DFT results

r2SCAN with HSE06 band edges gives a Fe_Ca center in Ca2Sn (No. 62) (4c site (0.16, 0.25, 0.57)) a number of singly occupied orbitals in the 0 charge state of 4 and a number of singly occupied orbitals in the -1 charge state of 3.

r2SCAN meta-GGA predicts that the (116) surface of La2IrGa10 (I4/mmm) (ending in Ga over 3 Ga) has an outward relaxation of surface Ga atoms relative to the slab center of 0.01 Å.

r2SCAN+rVV10 with HSE06 band edges predicts that a Fe_Zn center in Cd2ZnSe2S (No. 36) (under the most favorable growth conditions for the defect) has a formation energy for EF in the middle of the band gap of 0.24 eV.

HSE06 hybrid DFT gives the (Sb_Sn + N_O) complex in rutile SnO2 (No. 136) (remark: shallow levels aren't counted) a min. stable charge state of 0 e.